DFT results

DFT (PBEsol) predicts that SnTiSr2O6 (space group I4/m) has a cell volume per atom of 12.5 Å3/atom.